DFT results

| compound | space group | functional | density [g/cm³] | energy above competing phases [meV/atom] | cohesive energy [eV/atom] | states at Fermi level [per eV per atom] |
|---|---|---|---|---|---|---|
| ScIr2Ga | Fm-3m | DFT-PBE | 13.51 | -64 | 6.13 | 0.09 |